{"compound": "SnGeSSe3", "space_group": "P3m1", "method": "r2SCAN+D3(BJ)", "cell parameter a [Å]": 3.669, "unit cell dimension c [Å]": 12.23, "ρ [g cm⁻³]": 5.360, "mean nearest-neighbor separation [Å]": 2.592, "minimum distance from Sn to its nearest neighbors [Å]": 2.577, "maximum first-shell bond length around tin [Å]": 2.666}